Simulation summary

With HSE06, we obtain for a nearest-neighbor Si_Ga–O_N pair in gallium mononitride (remark: shallow levels aren't counted) a highest stable charge state of 2 e and a most negative thermodynamically stable charge state of 0 e. Calculations on a nearest-neighbor Zn_Al–Ca_Al pair in sapphire (aluminum(III) oxide) with HSE06 (remark: the host may rearrange around Ca_Al–Zn_Al(+2); shallow levels aren't counted) yield a highest stable charge state of 2 e. With HSE06, we obtain for a nearest-neighbor Zn_In–C_O pair in bixbyite diindium trioxide (remark: C_O–Zn_In(+5) may not be converged; shallow levels aren't counted) a highest stable charge state of 5 e. Calculations on a nearest-neighbor Ge_Si–Ge_Si pair in beta-trisilicon tetranitride with HSE06 (remark: shallow levels aren't counted) yield a highest stable charge state of 0 e. With HSE06, we obtain for N on C's site next to interstitial H in 4H-SiC (P63mc) (remark: shallow levels aren't counted) a highest stable charge state of 2 e and a most negative thermodynamically stable charge state of 0 e. With HSE06, we obtain for a nearest-neighbor V_Si–Zr_Si pair in alpha-quartz silicon(IV) oxide (remark: a lower state of Zr_Si–v_Si(+1) may be missing; Zr_Si–v_Si can rearrange into a lower defect; shallow levels aren't counted) a highest stable charge state of 1 e. With HSE06, we obtain for a nearest-neighbor Nb_Mo–F_S pair in molybdenite (moly disulfide) (#194) (remark: shallow levels aren't counted) a highest stable charge state of 0 e and a most negative thermodynamically stable charge state of -1 e. With HSE06, we obtain for a nearest-neighbor Si_Hf–Si_Hf pair in ferroelectric orthorhombic hafnium(IV) oxide (remark: the host may rearrange around Si_Hf–Si_Hf(+2); shallow levels aren't counted) a highest stable charge state of 2 e. Calculations on a nearest-neighbor V_In–Zn_Ga pair in indium gallium zinc oxide (#10) (an ordered alloy) with HSE06 (remark: Zn_Ga–v_In(+1) can rearrange into a lower defect; the host may rearrange around Zn_Ga–v_In(+1); a lower state of Zn_Ga–v_In(+1) may be missing; Zn_Ga–v_In can rearrange into a lower defect; shallow levels aren't counted) yield a highest stable charge state of 1 e. Calculations on Si on La's site next to Sr on La's site in hexagonal La2O3 (P-3m1) with HSE06 (remark: the host may rearrange around Si_La–Sr_La(+2); shallow levels aren't counted) yield a highest stable charge state of 2 e. Calculations on S on Si's site next to Sb on Si's site in diamond cubic Si (Fd-3m) with HSE06 (remark: shallow levels aren't counted) yield a highest stable charge state of 1 e and a most negative thermodynamically stable charge state of 0 e. Calculations on a nearest-neighbor Hᵢ–Ca_Al pair in aluminium nitride with HSE06 (remark: shallow levels aren't counted) yield a highest stable charge state of 1 e and a most negative thermodynamically stable charge state of -2 e. Calculations on V_Ca in calcium difluoride (#225) with HSE06 (remark: the host may rearrange around v_Ca(+1); a lower state of v_Ca(+1) may be missing; shallow levels aren't counted) yield a highest stable charge state of 1 e. With HSE06, we obtain for a nearest-neighbor Si_As–Mg_Ga pair in gallium monoarsenide (remark: shallow levels aren't counted) a highest stable charge state of 0 e and a most negative thermodynamically stable charge state of -2 e. With HSE06, we obtain for V_Si in zircon (ZrSiO₄) (remark: v_Si(0) can rearrange into a lower defect; the host may rearrange around v_Si(0); v_Si can rearrange into a lower defect; shallow levels aren't counted) a highest stable charge state of 0 e. With HSE06, we obtain for a nearest-neighbor Si_C–Mg_C pair in carbon (#227) (remark: shallow levels aren't counted) a highest stable charge state of 1 e and a most negative thermodynamically stable charge state of -2 e.